First-principles data

[r2SCAN] InGaZnO4 in a low-density amorphous state at 5.53 g/cm³, O atom (bonded to 2 In and 1 Ga at 1.84 to 2.10 Å), pristine, quenched model 3 (remark: such values missed their lab check; a learned potential made the glass): ¹⁷O QCC (C_Q) = 6.00 MHz, EFG tensor asymmetry = 0.22